Formula; Symmetry; System; Functional; Remark; Result; experiment
IrNi; I4_1/amd, #141; -; DFT-HSE06; -; calculated band gap 0.00 eV; -
Pd5InGe; P4/mmm, #123; -; DFT-r2SCAN; -; "a 4.022 Å; cell length c 6.971 Å"; -
Mo3Co2PtAl2; Pm, #6; neutral Al antisite on the Pt site, supercell size: 32 atoms; optB88-vdW; -; "near-Fermi-level density of states (DOS, window half-width ≈ 0.4 eV) 0.940 states/eV per atom; total spin magnetic moment of the cell 0.009 Bohr magnetons; maximum atom-resolved spin moment 0.006 Bohr magnetons"; -
Sc5CoZn4; P4/mmm; Hg substituting for Zn (8-fold site), 1 in 16; DFT-r2SCAN; doubtful: two programs disagree under PBEsol; "total spin magnetic moment of the cell 2.087 Bohr magnetons; maximum atom-resolved spin moment 1.416 Bohr magnetons"; -
Rh4PdAl5 (1 1 0); P4/mmm, #123; film thickness 6.3 Å; DFT-PBEsol; -; work function 4.84 eV; -
La4Cu3Bi8; P-4m2, #115; -; DFT-r2SCAN; -; near-Fermi-level density of states (DOS, window half-width ≈ 0.4 eV) 0.368 states/eV per atom; -
Rb2TeBr4I2 (1 0 1); I4/m, #87; film thickness 6.4 Å; DFT-HSE06; -; electron affinity (EA) 3.68 eV; -
Ti2CrMnO8; Cm, #8; -; DFT-PBEsol; -; magnetic moment 0.42 Bohr magnetons per atom; -
BaTi4S8; R-3m; -; DFT-PBEsol; -; "elastic modulus C33 65.46 GPa; elastic modulus C44 17.02 GPa; ν (Hill average) 0.244"; -
Mn4RhCo3; I4/mmm; -; DFT-r2SCAN; -; E_form -0.20 eV atom⁻¹; -
CsRb2Au3As2; R-3m, #166; Zn at the Au position, site fraction 1/12; DFT-HSE06; doubtful: it includes the strain energy of another functional's geometry; ΔE_sub 1.12 eV; -
Nb2Mo2O9N; P1; middle pair; PET-OMAD-S (machine-learned potential); -; defect–defect interaction energy (negative if attractive) -0.828 eV; -
YCo2AlC (1 0 0); Cmcm, #63; film thickness 3.8 Å; PET-OMat-S (machine-learned potential); -; surface energy γ 1.66 J/m2; -
Sr3CaS4; P4/mmm; Se substituting for S (next to 6 Sr), 1 in 16; DFT-HSE06; -; "calculated maximum bandgap in the neighbourhood of the Fermi energy 3.410 eV; calculated gap between the highest occupied and lowest unoccupied levels 3.410 eV"; -
Zr3Mn2Zn; P4/mmm, #123; -; DFT-PBEsol; -; "near-Fermi-level density of states (DOS, window half-width ≈ 0.2 eV) 1.056 states/eV per atom; Hill-averaged shear modulus GH 31.09 GPa; VRH Young's modulus 86.89 GPa; elastic modulus C11 242.4 GPa; elastic modulus C12 98.41 GPa; elastic modulus C13 100.2 GPa"; -
Pt2Pd9Ag; P4/mmm, #123; neutral Ag antisite on the Pd site (site 4 of 4), supercell size: 24 atoms, reference: pure elements; SevenNet-l3i5 (machine-learned potential); -; E_f -0.10 eV; -
Ba6Ni2SiO7; P1; close pair; DFT-PBEsol; -; "total spin magnetic moment of the cell 6 Bohr magnetons; maximum atom-resolved spin moment 1.240 Bohr magnetons; defect–defect interaction energy (negative if attractive) -1.837 eV"; -
InScO3 (11-20); P6_3/mmc, #194; film thickness 6.9 Å; DFT-PBEsol; -; surface energy γ 1.23 J/m2; -
CsHg2TlTe3Se; P1, #1; -; DFT-r2SCAN; -; E_form -0.46 eV atom⁻¹; -
GeSiN2O; Pc, #7; S at the N position (site 1 of 4), site fraction 1/16; r2SCAN+D3(BJ)-ATM; doubtful: it includes the strain energy of another functional's geometry; ΔE_sub 3.96 eV; -
PtSeTe; C2/m; (010) surface, 4.0 Å film; DFT-PBEsol; -; "mean NN distance 2.465 Å; distance between the top and bottom atomic planes of the slab 2.117 Å; closest atom–atom distance 2.400 Å"; -
CdZn4S2Se3 (1 0 0); Imm2, #44; film thickness 3.9 Å; DFT-PBEsol; -; surface energy γ 0.35 J/m2; -
La5Ru2Au; Fmmm, #69; -; r2SCAN+SOC; -; near-Fermi-level density of states (DOS, window half-width ≈ 0.4 eV) 0.866 states/eV per atom; -
Cd2Zn3S2Se3; Imm2; (100) surface, 6.0 Å film; DFT (LDA); -; electron affinity (EA) 4.18 eV; -
CoSe2; Fd-3m; (001) surface, 7.2 Å film; DFT-HSE06; -; calculated band gap 0.00 eV; bulk CoSe2 (pyrite, Pa-3): band gap 0 eV (a metal, no gap)
MgNi2In (10-10); P6_3/mmc, #194; film thickness 11.1 Å; DFT-r2SCAN; -; surface energy γ 1.78 J/m2; -
Sc2Ga8Al; P4/mmm, #123; -; DFT-PBEsol; -; near-Fermi-level density of states (DOS, window half-width ≈ 0.4 eV) 0.364 states/eV per atom; -
V4W3Mn; P4/mmm, #123; neutral vanadium antisite on the Mn site, supercell size: 32 atoms; r2SCAN+rVV10; -; near-Fermi-level density of states (DOS, window half-width ≈ 0.4 eV) 0.759 states/eV per atom; -
Mn3N; -; (11-20)-oriented slab, around 8 Å in thickness; PBEsol+DMFT; -; "largest long-lived d-shell local moment in the paramagnetic state 3.193 Bohr magnetons; largest unscreened (instantaneous) d-shell local moment 3.458 Bohr magnetons"; -
Li3CuCl4; R3m, #160; neutral Li-site vacancy (site 3 of 3), supercell size: 32 atoms; DFT-HSE06; doubtful: a hybrid seldom loses a moment, so this one has probably kept a false state from its start; "calculated maximum bandgap in the neighbourhood of the Fermi energy 4.178 eV; calculated gap between the highest occupied and lowest unoccupied levels 0.000 eV; total spin magnetic moment of the cell 0.000 Bohr magnetons; maximum atom-resolved spin moment 0.000 Bohr magnetons"; -
KCNS (0 1 0); Pbcm, #57; film thickness 9.9 Å; MACE-MPA-0 (machine-learned potential); -; surface energy γ 0.20 J/m2; -
Hf2Co6B; P4/mmm, #123; neutral Hf antisite on the Co site (13-fold site), supercell size: 36 atoms, reference: pure elements; DFT-PBEsol; -; E_f 0.42 eV; -